| crystal | case | theory | result |
|---|---|---|---|
| the 180° domain wall on (010) in polar orthorhombic (Pca21) HfO2 | with the tetragonal pattern kept and the polar layers in register, at -2% biaxial strain across the polar axis | r²SCAN+rVV10 | average hafnium bond length within a domain 2.125 Å; mean bond length of Hf at the wall 2.142 Å; ⟨d(Hf)⟩, saddle point of wall motion 2.163 Å |
| 180° ferroelectric domain wall parallel to (110) in the polar orthorhombic (Pca2_1) phase of Hf0.5Zr0.5O2 | with the tetragonal pattern reversed and the polar layers in register, cations ordered in planes that alternate along c | r²SCAN+rVV10 | average hafnium bond length within a domain 2.144 Å; average zirconium bond length within a domain 2.160 Å; mean bond length of Zr at the wall 2.161 Å; mean bond length of Hf at the wall 2.144 Å; ⟨d(Hf)⟩, saddle point of wall motion 2.174 Å; ⟨d(Zr)⟩, saddle point of wall motion 2.186 Å |